Computed values

a relaxation time of 10 fs in r²SCAN with spin-orbit coupling run on LiZrIrSn (F4̄3m), temperature: 300, doping: 20 finished: (S²σ)_max for electron doping (CRTA, τ = 10 fs, T = 300 K) = 31.5 μW/(cm K²), (S²σ)_max for hole doping (CRTA, τ = 10 fs, T = 300 K) = 28.3 μW/(cm K²)